Simulation summary

Q: What does optB88-vdW//r2SCAN+rVV10 give for Mo(CO)6 adsorbed on a full inhibitor layer of trimethoxy(phenyl)silane (bound by SiPh(OMe)3 + H* → SiC8H11O2* + CH4O; 1.8 per nm²) on amorphous Al2O3 with 7.2 OH per nm² (1.11 nm² cell) (remark: not checked against measurements; one patch of a glass that a learned potential made; the slab has a lower form)?
A: The adsorption energy for molecular (undissociated) adsorption, negative if favourable is -0.77 eV.

Q: What does ωB97M-V//r2SCAN+rVV10 give for Mo(CO)6 adsorbed on alpha-cristobalite SiO2(101) with 4.9 surface OCH3 sites/nm² (1.63 nm² cell) (remark: not checked against measurements; a lower, reacted state exists)?
A: The adsorption energy for molecular (undissociated) adsorption, negative if favourable is -0.55 eV.

Task: estimate the HSE06-D3(BJ)//r2SCAN+rVV10 result for (cyclopentadienyl)tris(dimethylamido)hafnium adsorbed on a full inhibitor layer of octylphosphonic acid (bound by OctPO3H2 + OH* → PC8H17O3* + H* + H2O; 5.0 per nm²), less one molecule per cell, on a-HfO2 with an OH site density of 6.7 sites/nm² (1.19 nm² cell) (remark: not checked against measurements; one patch of a glass that a learned potential made; the reference layer relaxed to a lower form).
Answer: adsorption energy for molecular (undissociated) adsorption, negative if favourable -0.74 eV

Task: estimate the rev-vdW-DF2//r2SCAN+rVV10 result for MoOCl4 adsorbed on NH-functionalized TiN(111) with all sites of the next N plane taken by NH (0.93 nm² cell) (remark: not checked against measurements; crowded by its periodic images; the adsorbed molecule is an ion).
Answer: adsorption energy for molecular (undissociated) adsorption, negative if favourable -2.34 eV

Task: estimate the rev-vdW-DF2//r2SCAN+rVV10 result for HfCl4 adsorbed on a full inhibitor layer of p-toluidine (bound by toluidine → C7H8N* + ½ H2; 4.0 per nm²), less one molecule per cell, on clean (111) facet of Cu (1.48 nm² cell) (remark: not checked against measurements; it binds more strongly between the inhibitors).
Answer: adsorption energy for molecular (undissociated) adsorption, negative if favourable -0.44 eV

Task: estimate the optB88-vdW//r2SCAN+rVV10 result for WOCl4 adsorbed on a full inhibitor layer of (dimethylamino)trimethylsilane (bound by SiMe3(NMe2) → SiC5H14N* + ½ H2; 2.0 per nm²), less one molecule per cell, on clean (110) facet of W (1.48 nm² cell) (remark: not checked against measurements).
Answer: adsorption energy for molecular (undissociated) adsorption, negative if favourable -4.18 eV

Task: estimate the optB88-vdW//r2SCAN+rVV10 result for tetrakis(dimethylamido)hafnium adsorbed on a full inhibitor layer of 1-hexene (bound by BuCHCH2 → C6H11* + ½ H2; 4.4 per nm²), less one molecule per cell, on clean (0001) facet of Ru (1.57 nm² cell) (remark: not checked against measurements).
Answer: adsorption energy for molecular (undissociated) adsorption, negative if favourable -1.36 eV